First-principles data

## rhombohedral InSbO₃ (R3m)
r2SCAN meta-GGA results
average volume per atom: 15.8 A^3/atom

## La3HfSb5 (P63/mcm)
r²SCAN+rVV10 results
average volume per atom: 28.3 A^3/atom

## tetragonal SrNiN (strontium nickel nitride) (P4₂/mmc)
isotropic Eliashberg theory in PBEsol results
isotropic Eliashberg T_c: 0.0 K

## CdS2 (Pnnm), temperature: 300, grain: 50
Boltzmann equation in PET-MAD, on a structure that the potential relaxed and DFT didn't results
mean lattice thermal conductivity κ_L at 300 K (BTE, machine learning potential): 3.03 W/(m K)
MLIP-BTE lattice thermal conductivity κ_L in the best-conducting direction at 300 K: 3.60 W/(m K)
κ_L along the lowest-κ direction at 300 K (MLIP, BTE): 2.62 W/(m K)
highest-to-lowest directional ratio of lattice thermal conductivity κ_l at 300 K obtained by solving the BTE with a machine learning potential (MLP): 1.37
mean phonon thermal conductivity κ_ph at 300 K for isotopically pure material (Boltzmann transport, machine-learned force field): 3.05 W/(m K)
avg. phonon linewidth/frequency (300 K, BTE, ML potential): 3.8 %